{"compound": "RhPdPtCu", "space_group": "P4mm", "method": "r2SCAN meta-GGA", "sizes of spin moments (with spin-orbit coupling, Rh) [μB]": 1.10, "sizes of spin moments (with spin-orbit coupling, Pd) [μB]": 0.35, "sizes of spin moments (with spin-orbit coupling, Pt) [μB]": 0.33, "net spin moment (with spin-orbit coupling) [μB per formula unit]": 1.77}